crystal, symmetry, system, theory, remark, result
ordered Sn₀.₅Ge₁.₅Pb, "I4̄m2, #119", -, r2SCAN, -, D(E) averaged from about 0.2 eV below to about 0.2 eV above EF 0.124 states/eV per atom
V₃C₂F, "P4̄m2, #115", under biaxial strain of -1.2% in the (001) plane, PBE, -, D(E) averaged from about 0.2 eV below to about 0.2 eV above EF 0.834 states/eV per atom; spin polarisation near the Fermi level 12.92 %; largest local spin magnetic moment μ_spin 0.605 μ_B; strain energy Es 3.374 meV per atom; average of the two in-plane principal stresses (tension taken as positive) -3.841 GPa
NbTaCSi, P4/mmm, -, PW91, -, D(E) averaged from about 0.2 eV below to about 0.2 eV above EF 0.518 states/eV per atom; average vF 5.966 10⁵ m/s
CsCl-type PdMg, "Pm3̄m, #221", -, LDA (VWN), -, D(E) averaged from about 0.2 eV below to about 0.2 eV above EF 0.424 states/eV per atom; direction-averaged Drude plasma frequency 7.605 eV; direction-averaged resistivity scaling figure of merit (ρ0λ) 8.063 10⁻¹⁶ Ω m²
ordered Ge₀.₅SiSn₀.₅C, "Cm, #8", "uniaxially strained by -3% along [001], zero transverse strain", SCAN, -, D(E) averaged from about 0.2 eV below to about 0.2 eV above EF 0.071 states/eV per atom
NiPt₂Pd, "Pmmm, #47", -2.4% [010] uniaxial strain, PBE, -, D(E) averaged from about 0.2 eV below to about 0.2 eV above EF 1.547 states/eV per atom; average vF 2.714 10⁵ m/s; spin polarisation near the Fermi level -33.91 %; largest local spin magnetic moment μ_spin 0.844 μ_B; strain energy Es 3.011 meV per atom; uniaxial tensile stress (negative in compression) -2.525 GPa
TiMoN2, P-3m1, -, PBEsol, doubtful, D(E) averaged from about 0.2 eV below to about 0.2 eV above EF 0.266 states/eV per atom; average vF 3.501 10⁵ m/s
Ga₂Sc₂Li, "P4/mbm, #127", under biaxial strain of +2.4% in the (100) plane, PBE, "doubtful: the k-mesh, or the interpolation on it, may be too coarse", D(E) averaged from about 0.2 eV below to about 0.2 eV above EF 0.788 states/eV per atom
InGaAs2, P4/mmm, -, PBE, -, D(E) averaged from about 0.2 eV below to about 0.2 eV above EF 0.398 states/eV per atom; average vF 8.488 10⁵ m/s
NiAs-type MnTe, -, under biaxial strain of -1% in the (0001) plane, LDA, doubtful, D(E) averaged from about 0.2 eV below to about 0.2 eV above EF 0.242 states/eV per atom
MgSnSTe, P4/mmm, at 4 GPa, r2SCAN, doubtful, D(E) averaged from about 0.2 eV below to about 0.2 eV above EF 0.022 states/eV per atom
L12 Al₃Hf, "Pm3̄m, #221", -, PBE, -, D(E) averaged from about 0.2 eV below to about 0.2 eV above EF 0.455 states/eV per atom; G_Hill 63.13 GPa; E_Hill 157.5 GPa; C11 175.4 GPa; C12 68.42 GPa; C44 70.51 GPa
VRuBi₂O₆, "P4/mmm, #123", at a pressure of 4 GPa, PBEsol+U+D3(BJ), doubtful, D(E) averaged from about 0.2 eV below to about 0.2 eV above EF 0.418 states/eV per atom; spin polarisation near the Fermi level 64.99 %; largest local spin magnetic moment μ_spin 1.241 μ_B
TaSiC2, P63mc, -, r2SCAN, -, D(E) averaged from about 0.2 eV below to about 0.2 eV above EF 0.316 states/eV per atom
Ag2CuSn, Pmm2, +1% uniaxial strain along [001], LDA, -, D(E) averaged from about 0.2 eV below to about 0.2 eV above EF 0.264 states/eV per atom
IrAl3, R-3m, -, r2SCAN, -, D(E) averaged from about 0.2 eV below to about 0.2 eV above EF 0.371 states/eV per atom
CdLiH₂, "P4/mmm, #123", at a pressure of 10 GPa, r2SCAN, -, D(E) averaged from about 0.2 eV below to about 0.2 eV above EF 0.145 states/eV per atom
CrTaSe4, -, sheet, PBEsol, -, D(E) averaged from about 0.2 eV below to about 0.2 eV above EF 0.388 states/eV per atom; spin polarisation near the Fermi level 13.19 %; largest local spin magnetic moment μ_spin 2.462 μ_B
ordered Hf₀.₅Zr₁.₅CN, "Cm, #8", "+1.5% biaxial strain in (100), no Poisson relaxation", PBE, -, D(E) averaged from about 0.2 eV below to about 0.2 eV above EF 0.267 states/eV per atom; strain energy Es 9.765 meV per atom; average of the two in-plane principal stresses (tension taken as positive) 8.254 GPa
Ga₂SSe₂, "P3m1, #156", at a pressure of 3 GPa, LAK, -, D(E) averaged from about 0.2 eV below to about 0.2 eV above EF 0.136 states/eV per atom
NiO, -, "sheet, +1.5% biaxial strain in its plane", LDA, -, D(E) averaged from about 0.2 eV below to about 0.2 eV above EF 0.869 states/eV per atom; spin polarisation near the Fermi level -37.26 %; largest local spin magnetic moment μ_spin 0.759 μ_B; strain energy Es 6.559 meV per atom; mean in-plane stress (σxx + σyy)/2 (negative in compression) 2.308 N/m
CuO, "P4₂/mmc, #131", at a pressure of 6 GPa, PBE, -, D(E) averaged from about 0.2 eV below to about 0.2 eV above EF 0.568 states/eV per atom; average vF 2.906 10⁵ m/s
TlAgLu₂, "Fm3̄m, #225", at a pressure of 4.5 GPa, r2SCAN, -, D(E) averaged from about 0.2 eV below to about 0.2 eV above EF 0.529 states/eV per atom; average vF 3.895 10⁵ m/s
rock-salt ScAs, -, -, PW91, -, D(E) averaged from about 0.2 eV below to about 0.2 eV above EF 0.135 states/eV per atom